Simulation summary

When SiCl2 adsorbed on Si-terminated Mo3Si(110) is calculated with rev-vdW-DF2 (remark: this method missed its lab check on binding energies), the harmonic free energy of adsorption at 10 Pa (200 °C) is -1.05 eV, the harmonic free energy of adsorption at 10 Pa (300 °C) is -0.79 eV and the harmonic free energy of adsorption at 10 Pa (400 °C) is -0.53 eV.